DFT results

When InSe2O5F in C2221, no. 20 is calculated with hybrid DFT (HSE06), the computed energy gap is 4.79 eV.

When Bi2NiO6 in P42/mnm is calculated with hybrid DFT (HSE06), the computed energy gap is 0.57 eV.

We ran DFT (r2SCAN) on Sr4Pt2Au in R-3m and found that its computed energy gap is 0.00 eV.

We ran hybrid DFT (HSE06) on C8H3ClO3 in P-1, no. 2 and found that its computed energy gap is 3.63 eV.